NaO2Cl (space group C2/c), Br substituting for Cl, 1 in 6 by HSE06 → energy of substitution 0.2 eV